DFT results

Si(100)-(2×1), with one F on each dimer atom, C atom (in C5H5N; bonded to H, C and N) of reacted pyridine (inserted into a surface Si-Si bond), coverage 0.85 per nm² by r2SCAN ΔSCF on r2SCAN+rVV10 geometries (remark: not checked against measurements; other products may be lower) → core-level C 1s binding-energy shift (relative to C bonded to H, N and C in gaseous pyridine) -0.40 eV, initial-state part of the C 1s shift (relative to C bonded to H, N and C in gaseous pyridine) 1.57 eV, final-state (screening) part of the C 1s shift (relative to C bonded to H, N and C in gaseous pyridine) -1.97 eV
clean Mo(110) surface, C atom (in CO; bonded to O, and to 3 Mo of the surface) of the adsorbed product of the step Mo(CO)6 → Mo(CO)5* + CO*, adsorption density 0.89 nm⁻² by RPBE ΔSCF on r2SCAN+rVV10 geometries (remark: not checked against measurements; the product may have lower forms) → core-level C 1s binding-energy shift (relative to C bonded to O and Mo in gaseous hexacarbonylmolybdenum, after adding the adsorbate-free surface's work function) -4.10 eV
beta-Si3N4, carbon-phosphorus pair (C_N–P_Si), charge 0, on the N site with 3 Si at 1.73 to 1.74 Å, atom: C with 1 P at 1.66 Å and 2 Si at 1.77 to 1.78 Å, part of the defect by HSE06 ΔSCF on r2SCAN geometries (remark: such values missed their lab check) → core-level C 1s binding-energy shift (relative to C on Si's site at charge 0) -7.60 eV
low quartz (SiO2), carbon-nitrogen pair (C_Si–N_O), charge -1, atom: C with 1 N at 1.32 Å and 3 O at 1.45 to 1.49 Å, part of the defect by r2SCAN ΔSCF (remark: such values missed their lab check) → core-level C 1s binding-energy shift (relative to C on Si's site at charge 0) -3.09 eV, initial-state part of the C 1s shift (relative to C on Si's site at charge 0) -2.78 eV, final-state (screening) part of the C 1s shift (relative to C on Si's site at charge 0) -0.31 eV
4H-SiC, interstitial hydrogen (H_i), 4H polytype, charge -1, atom: C with 4 Si at 1.86 to 1.90 Å, 2.2 Å from the defect by HSE06 ΔSCF on r2SCAN geometries (remark: such values missed their lab check) → core-level C 1s binding-energy shift (relative to the same site in the perfect crystal) -0.61 eV, core-level C 1s binding-energy shift (relative to the mean over C's sites in the perfect crystal) -0.59 eV
clean NiAl(110), C atom (bonded to 3 H and Al, and to Al of the surface) of intact adsorbed AlMe3, adsorption density 1.08 nm⁻² by r2SCAN ΔSCF on r2SCAN+rVV10 geometries (remark: not checked against measurements) → core-level C 1s binding-energy shift (relative to C bonded to 3 H and Al in gaseous AlMe3, after adding the adsorbate-free surface's work function) -1.27 eV, initial-state part of the C 1s shift (relative to C bonded to 3 H and Al in gaseous AlMe3, after adding the adsorbate-free surface's work function) 1.45 eV, final-state (screening) part of the C 1s shift (relative to C bonded to 3 H and Al in gaseous AlMe3, after adding the adsorbate-free surface's work function) -2.72 eV
a-InGaZnO4 with OH coverage of 6.9 nm⁻², C atom (bonded to 3 H and Si; one of 2 alike) of intact adsorbed SiMe2(NMe2)2, adsorption density 0.86 nm⁻² by PBEsol ΔSCF on r2SCAN+rVV10 geometries (remark: not checked against measurements; one small patch, and a learned potential made the glass; the surface is metastable, as it has a lower form; a bond of the surface opens) → core-level C 1s binding-energy shift (relative to C bonded to 3 H and Si in gaseous SiMe2(NMe2)2) -0.53 eV
bare Ru(0001), C atom (bonded to H, 2 C and Zr; one of 5 alike) of intact adsorbed ZrCp(NMe2)3, coverage 0.99 per nm² by r2SCAN ΔSCF on r2SCAN+rVV10 geometries (remark: not checked against measurements; the hole is probably overscreened in this small cell; a charge-transfer final state, so the main line may lie higher) → core-level C 1s binding-energy shift (relative to C bonded to H, 2 C and Zr in gaseous ZrCp(NMe2)3, after adding the adsorbate-free surface's work function) 0.39 eV, final-state (screening) part of the C 1s shift (relative to C bonded to H, 2 C and Zr in gaseous ZrCp(NMe2)3, after adding the adsorbate-free surface's work function) -1.60 eV
a-HfO2 with OH coverage of 6.7 nm⁻², C atom (bonded to 2 C and S) of intact adsorbed PhSH, adsorption density 0.84 nm⁻² by PBEsol ΔSCF on r2SCAN+rVV10 geometries (remark: not checked against measurements; one small patch, and a learned potential made the glass) → core-level C 1s binding-energy shift (relative to C bonded to 2 C and S in gaseous PhSH) -0.75 eV
SiO2 on the polar faces of 4H-SiC (model 4), C atom (bonded to 1 H at 1.09 Å and 3 Si at 1.86 to 1.88 Å; 0.8 Å into the 4H-SiC from the interface at the C face (000-1) of 4H-SiC) in a stack by r2SCAN ΔSCF on HSE06 geometries (remark: atoms' shifts narrowly missed their lab check; one small model of the interface) → core-level C 1s binding-energy shift (relative to the mean line inside the 4H-SiC) 0.28 eV
bare Ir(111), C atom (bonded to O, and to Ir of the surface) of intact adsorbed CO, coverage 0.98 per nm² by PBEsol ΔSCF on r2SCAN+rVV10 geometries (remark: not checked against measurements) → core-level C 1s binding-energy shift (relative to C bonded to O in gaseous CO, after adding the adsorbate-free surface's work function) -4.61 eV
clean RuAl(110), C atom (bonded to 2 H, C and Zn, and to Ru of the surface; one of 2 alike) of intact adsorbed ZnEt2, adsorption density 1.00 nm⁻² by r2SCAN ΔSCF on r2SCAN+rVV10 geometries (remark: not checked against measurements; at best metastable, as a reacted form is lower) → core-level C 1s binding-energy shift (relative to C bonded to 2 H, C and Zn in gaseous ZnEt2, after adding the adsorbate-free surface's work function) -1.09 eV, initial-state part of the C 1s shift (relative to C bonded to 2 H, C and Zn in gaseous ZnEt2, after adding the adsorbate-free surface's work function) 1.63 eV, final-state (screening) part of the C 1s shift (relative to C bonded to 2 H, C and Zn in gaseous ZnEt2, after adding the adsorbate-free surface's work function) -2.72 eV
TiO2(001) (anatase, hydroxylated, terminal OH at 4.7 nm⁻²), C atom (in C5H16NSi, which has no bond to the surface; bonded to 3 H and N; one of 2 alike) of reacted SiMe3(NMe2) (turned into C5H16NSi (with H from the slab, with no bond to the surface)), adsorption density 0.78 nm⁻² by r2SCAN ΔSCF on r2SCAN+rVV10 geometries (remark: not checked against measurements; the real surface's full reconstruction is left out; other products may be lower) → core-level C 1s binding-energy shift (relative to C bonded to 3 H and N in gaseous SiMe3(NMe2)) 0.96 eV, initial-state part of the C 1s shift (relative to C bonded to 3 H and N in gaseous SiMe3(NMe2)) 2.00 eV, final-state (screening) part of the C 1s shift (relative to C bonded to 3 H and N in gaseous SiMe3(NMe2)) -1.04 eV
C (Fd-3m), substitutional oxygen atom (O_C), charge -2, atom: C with 1 O at 1.37 Å and 3 C at 1.51 to 1.59 Å, 1.4 Å from the defect by PBEsol ΔSCF on r2SCAN geometries (remark: such values missed their lab check) → core-level C 1s binding-energy shift (relative to the perfect crystal) -0.30 eV
bare AlN(10-10), C atom (bonded to H, 2 C and Ru; one of 5 alike) of intact adsorbed RuCp2, coverage 1.08 per nm² by r2SCAN ΔSCF on r2SCAN+rVV10 geometries (remark: not checked against measurements; partly dissociated, with a bond stretched by over 18%) → core-level C 1s binding-energy shift (relative to C bonded to H, 2 C and Ru in gaseous RuCp2) 0.68 eV, initial-state part of the C 1s shift (relative to C bonded to H, 2 C and Ru in gaseous RuCp2) 1.91 eV, final-state (screening) part of the C 1s shift (relative to C bonded to H, 2 C and Ru in gaseous RuCp2) -1.23 eV
bare TiSi2 (001) substrate (C54 phase), C atom (bonded to 2 H and 2 C) of intact adsorbed EtCOOH, adsorption density 0.64 nm⁻² by PBEsol ΔSCF on r2SCAN+rVV10 geometries (remark: not checked against measurements; the thin slab distorts; the surface is metastable, as it has a lower form; a bond of the surface opens) → core-level C 1s binding-energy shift (relative to C bonded to 2 H and 2 C in gaseous EtCOOH, after adding the adsorbate-free surface's work function) -1.92 eV